Calculated properties

monoclinic HfO2, fluorine substitutional on oxygen next to a fluorine substitutional on oxygen (FO–FO), net charge 0, at the O lattice position having 3 Hf atoms 2.04 to 2.14 Å away / r2SCAN / Bader partial charge q on one hafnium atom lying 1.7 Å from the defect center 2.35 e / O Bader charge averaged over 2 atoms located 2.4 Å from the center of the defect -1.33 e / Bader partial charge q on one hafnium atom lying 2.4 Å from the defect center 2.69 e / Bader partial charge q on one hafnium atom lying 2.6 Å from the defect center 2.34 e / Bader partial charge q on one oxygen atom lying 2.7 Å from the defect center -1.36 e / Bader partial charge q on one hafnium atom lying 2.7 Å from the defect center 2.66 e